DFT results

Cu in Fm-3m, unsupported 0.62-nm-thick nanosheet with (111) faces, made, 3 layers of atoms, upper face decorated with ordered fluorine adatoms at an areal density of 9 nm⁻² / PBEsol on rescaled r²SCAN geometries (remark: not checked against measurements) / energy of adsorption per fluorine atom from 1/2 F<sub>2</sub>, negative when bound, neglecting zero-point vibrations -2.68 eV
TiSi<sub>2</sub> in Fddd, unsupported 1.7-nm-thick nanosheet with (001) faces, made, a < b < c setting, 8 atomic planes, ordered F adatoms on the top face, coverage 5.1 nm⁻² / RPBE on rescaled r²SCAN geometries (remark: not checked against measurements) / energy of adsorption per fluorine atom from 1/2 F<sub>2</sub>, negative when bound, neglecting zero-point vibrations -4.28 eV
NiAl in Pm-3m, unsupported 0.61-nm-thick nanosheet with (110) faces, made, 3 layers of atoms, upper face decorated with ordered fluorine adatoms at an areal density of 8.6 nm⁻² / PBEsol on rescaled r²SCAN geometries (remark: not checked against measurements) / energy of adsorption per fluorine atom from 1/2 F<sub>2</sub>, negative when bound, neglecting zero-point vibrations -3.76 eV
CoSi in P2<sub>1</sub>3, unsupported 0.66-nm-thick nanosheet with (100) faces, made, 12 atomic planes, top and bottom both Co/Si-terminated, each 0.87 Å from the next Co/Si layer inward as cut, ordered overlayer of 5.2 F adatoms per nm² on the upper surface / RPBE on rescaled r²SCAN geometries (remark: not checked against measurements) / energy of adsorption per fluorine atom from 1/2 F<sub>2</sub>, negative when bound, neglecting zero-point vibrations -3.59 eV
MoP in P-6m2, free-standing 1.75 nm thick (0001) film, 11 atomic layers, both faces Mo-terminated, with 5.5 F atoms/nm² adsorbed in an ordered layer on the top face / PBEsol on rescaled r²SCAN geometries (remark: not checked against measurements) / energy of adsorption per fluorine atom from 1/2 F<sub>2</sub>, negative when bound, neglecting zero-point vibrations -4.07 eV
Mo in Im-3m, unsupported 0.73-nm-thick nanosheet with (111) faces, made, 8 layers of atoms, upper face decorated with ordered fluorine adatoms at an areal density of 5.8 nm⁻² / PBEsol on rescaled r²SCAN geometries (remark: not checked against measurements) / energy of adsorption per fluorine atom from 1/2 F<sub>2</sub>, negative when bound, neglecting zero-point vibrations -4.29 eV
NiSi in Pnma, unsupported 1.84-nm-thick nanosheet with (010) faces, made, 11 layers of atoms, upper face decorated with ordered fluorine adatoms at an areal density of 3.5 nm⁻² / r2SCAN meta-GGA (remark: not checked against measurements) / energy of adsorption per fluorine atom from 1/2 F<sub>2</sub>, negative when bound, neglecting zero-point vibrations -4.46 eV
Ir in Fm-3m, unsupported 0.67-nm-thick nanosheet with (111) faces, made, 3 layers of atoms, upper face decorated with ordered fluorine adatoms at an areal density of 7.8 nm⁻² / r2SCAN meta-GGA (remark: not checked against measurements) / energy of adsorption per fluorine atom from 1/2 F<sub>2</sub>, negative when bound, neglecting zero-point vibrations -2.58 eV
Ru in P6<sub>3</sub>/mmc, unsupported 1.71-nm-thick nanosheet with (0001) faces, made, 8 layers of atoms, upper face decorated with ordered fluorine adatoms at an areal density of 7.9 nm⁻² / r2SCAN meta-GGA (remark: not checked against measurements) / energy of adsorption per fluorine atom from 1/2 F<sub>2</sub>, negative when bound, neglecting zero-point vibrations -3.16 eV
Al<sub>3</sub>Sc in Pm-3m, unsupported 0.61-nm-thick nanosheet with (100) faces, made, 3 atomic planes, Al termination on each side, ordered F adsorption on the top surface at 6 atoms nm⁻² / r2SCAN meta-GGA (remark: not checked against measurements) / energy of adsorption per fluorine atom from 1/2 F<sub>2</sub>, negative when bound, neglecting zero-point vibrations -4.51 eV
CoSi<sub>2</sub> in Fm-3m, unsupported 1.23-nm-thick nanosheet with (111) faces, made, slab of 12 atomic layers cleaved to leave Si 0.77 Å above the underlying Co plane on each face, upper face carrying an ordered array of 8.2 F adatoms per nm² / RPBE on rescaled r²SCAN geometries (remark: not checked against measurements) / energy of adsorption per fluorine atom from 1/2 F<sub>2</sub>, negative when bound, neglecting zero-point vibrations -3.73 eV
Al in Fm-3m, free-standing 1.15 nm thick (111) film, 5 atomic layers, with 7.3 F atoms/nm² adsorbed in an ordered layer on the top face / r2SCAN meta-GGA (remark: not checked against measurements) / energy of adsorption per fluorine atom from 1/2 F<sub>2</sub>, negative when bound, neglecting zero-point vibrations -4.23 eV